DFT results

MACE-MPA-0 (machine-learned potential) gives AlGaPt₂Sr in I-4m2 (remark: without LO-TO splitting) a highest zone-center phonon frequency of 241 cm-1.
SOGGA gives the point defect In_Ag⁰ (site 3 of 10) in Ag₁₀In₃Sb₂Sn in Pm (32-atom cell) a density of states within about 0.4 eV of the Fermi level of 0.333 states/eV per atom.